Computed values

- AlB5N6 (P3m1, trigonal), at p = 9 GPa: GW (G0W0@PBE) calculated band gap 4.6 eV
- Magnéli phase V9O17, +1.5% equibiaxial strain in (001), other strain components zero: HSE06 magnetic moment 0.4 μB/atom